crystal; space group; case; theory; median free path ℓ of the phonons that carry heat [nm]; median heat-carrier speed [km/s]; median lifetime of heat-carrying phonons [ps]
half-Heusler LiAlSi; -; temperature: 600 K; DFT-r2SCAN; 15; 4.6; 2.7
triclinic Ni₅(SeO₃)₄Br₂; P1̄; temperature: 600 K; r2SCAN+U; 17; 2.4; 6.8
tetragonal SmPS₄; I4₁/acd; temperature: 300 K; DFT-r2SCAN; 77; 2.4; 25
orthorhombic BaLu₂Te₄; Pnma; temperature: 600 K; r2SCAN+rVV10; 16; 1.6; 8.6
orthorhombic Ca₂AlCrO₅; Ima2; temperature: 600 K; r2SCAN+U; 7.3; 3.9; 1.6
Sr7Os4O19; C2/m; at 300 K; DFT-r2SCAN; 14; 2.5; 5.0
Ca4NiO6; R-3c; at 300 K; r2SCAN+U; 16; 3.8; 4.1
tetragonal MgBeSn₂P₄; I4̄; temperature: 600 K; DFT-r2SCAN; 110; 2.7; 36